With rev-vdW-DF2//r2SCAN+rVV10, we obtain for the reaction OH(surface) + HBr(g) → Br(surface) + H2O(g) on rearranged form of hydroxylated hexagonal La2O3(0001), with OH, after replacing 2.5 OH per nm² by Br (1.20 nm² cell) (remark: not checked against measurements; a rebuilt layer, which a real surface needn't reach) an avg. reaction energy, zero to current coverage of -1.13 eV and a coverage-averaged reaction energy, 0.8 nm⁻² → this coverage of -0.95 eV. Calculations on Lu-doped wurtzite AlN with Lu on 33.3% of cation sites ((0001) film, -2% epitaxial strain, one Al32Lu16N48 SQS supercell) with GGA-PBEsol (remark: not checked against measurements) yield an open-circuit longitudinal sound velocity along the c axis of 6.63 km s⁻¹. With ωB97M-V/SMD//B3LYP-D4, we obtain for the aqueous reaction with reactants CH3C(O)OOH and SnH3(GeH3) and products CH3COOH and SnH3(OGeH3) (1 M undissociated species in pure water, implicit solvent only) (remark: checked against only a few measurements) a change in Gibbs energy on reaction at 25 °C of -333.7 kJ mol⁻¹ and a ΔE_rxn (electronic) of -336.8 kJ mol⁻¹. Calculations on C2H6 adsorbed on NiAl(110) exposing both Al and Ni atoms with r2SCAN+rVV10//rev-vdW-DF2 (remark: the same calculation in rev-vdW-DF2 missed its lab check) yield an adsorption energy E_ads (negative = bound) of -0.21 eV and a formation energy relative to CH4(g) and H2(g) of 0.59 eV. With transition-state theory on rev-vdW-DF2//r2SCAN+rVV10 (no better than guessing on published processes), we obtain for the initial uptake of HfCl4 after the inhibitor trimethoxy(propyl)silane (100 Pa; a layer with a one-molecule gap in each cell wherever it stays) on bare C54-TiSi2(001) substrate against an amorphous SiO2 substrate with 4.1 × 10¹⁴ OH/cm² (10 Pa precursor partial pressure) (remark: this method missed its lab check on sticking probabilities; first steps on ideal surfaces, not a film's selectivity; one patch of a glass that a learned potential made; the slab has a lower form; this approach missed its lab check on selectivity; uptake on TiSi2(001) is rough) a log₁₀ of the uptake selectivity ratio, TiSi2(001) over SiO2, at 150 °C of 0.1, a log₁₀ of the uptake selectivity ratio, TiSi2(001) over SiO2, at 250 °C of 0.4 and a log₁₀ of the uptake selectivity ratio, TiSi2(001) over SiO2, at 350 °C of 1.0. With r²SCAN, we obtain for a Ga atom (bonded to 4 O; 3.37 Å from the defect) (the higher in shift of 2 such) at interstitial H (charge -1; as a hydroxyl; nearest metals Ga at 2.5 Å, Ga at 2.5 Å, Zn at 2.6 Å, Zn at 3.0 Å and In at 3.3 Å) in InGaZnO4 in the amorphous phase (remark: not checked against measurements; a learned potential made the glass; it may ionize in a larger cell; metals trap two of the electrons, and in HSE06 such forms are almost never as stable as charge +1; includes a lasting rearrangement of the glass; without the cell's charged background, about 0.2 eV higher per unit of positive charge; with the core hole its sign may differ) a Ga 1s binding energy shift in the initial-state approximation, relative to the Ga mean in the pristine film of -0.03 eV and a ΔE_B(Ga 1s, initial state) with respect to the same site in the defect-free cell of -0.19 eV. Calculations on an O atom (neighbours Ga at 1.82 Å (which has 4 O), Ga at 2.02 Å (4 O), In at 2.12 Å (5 O); 2.57 Å from the defect) at interstitial H (charge -1; as H on metal; nearest metals Ga at 1.6 Å, Ga at 2.4 Å, Ga at 2.7 Å, Ga at 2.8 Å and Zn at 3.4 Å) in amorphous In-Ga-Zn oxide (In:Ga:Zn = 1:2:1) with HSE06 on r2SCAN geometries (remark: such values missed their lab check; a learned potential made the glass; usually not the lowest form at this charge) yield an oxygen-17 quadrupolar coupling C_Q of 4.40 MHz and an electric-field-gradient (EFG) asymmetry η of 0.37. Calculations on a Zn atom (bonded to 4 O; 3.57 Å from the defect) at an O vacancy (charge 0; the missing O was bonded to 2 In and 2 Zn; nearest metals Zn at 1.8 Å, In at 1.9 Å, Zn at 2.2 Å, In at 2.5 Å and In at 2.9 Å) in a-InGaZnO (In:Ga:Zn = 2:1:2) with r²SCAN (remark: such values missed their lab check; a learned potential made the glass; it may ionize in a larger cell) yield a ⁶⁷Zn quadrupolar coupling constant C_Q of 26.0 MHz and an electric-field-gradient (EFG) asymmetry η of 0.49. Calculations on substitutional Sn on one Si site 2.5 Å below the Si-terminated (112) surface of tetragonal MoSi2 with rev-vdW-DF2 (remark: this method missed its lab check on pure metals) yield an E_f(Sn_Si) with μ_Sn from solid α-Sn and μ_Si from solid Si of 2.11 eV and a segregation energy ΔE_seg referenced to a like site 4.4 Å beneath the surface (negative values favour this site) of 0.32 eV. Calculations on a surface Si atom (bonded to 3 N, and to C of the adsorbate; 1.3 Å below the adsorbate-free surface's top heavy atom) beside reacted InMe3 (split into C2H6In (on N) and CH3 (on Si)) on amorphous Si3N4 with areal densities of 4.3 × 10¹⁴ NH2/cm² and 4.3 × 10¹⁴ NH/cm² (0.86 nm⁻² coverage) with r2SCAN on r2SCAN+rVV10 geometries (remark: one small patch, and a learned potential made the glass; the surface is metastable, as it has a lower form; other products may be lower) yield a net Bader charge of the silicon atom in the ground state of 3.01 e and a final-state partial charge on Si from Bader analysis, including the charge of the core hole of 2.72 e. Calculations on scandium substituting for silicon in α-quartz silicon(IV) oxide (charge 0, spin 1/2, about C1 symmetry, nucleus: Si with 4 O at 1.59 to 1.67 Å, 1.67 Å from the atom with the most spin) with PBEsol on HSE06 geometries (remark: HSE06, which gave the structure, may spread the hole too far; the isotropic part lacks core polarization) yield a ²⁹Si isotropic hf coupling (A_xx + A_yy + A_zz)/3 of 24.1 MHz and a ²⁹Si dipolar hyperfine coupling T (A∥ = a_iso + 2T) of -0.65 MHz. With r2SCAN+rVV10, we obtain for AlMe2Cl adsorbed on Si(111), with one H on each top Si atom (coverage 0.87 per nm², intact) an E_def,surf of 0.03 eV, an adsorbate preparation energy of 0.06 eV, an interaction energy between the deformed adsorbate and the deformed surface of -0.53 eV and a nonlocal correlation contribution to the adsorption energy (dispersion) of -0.25 eV.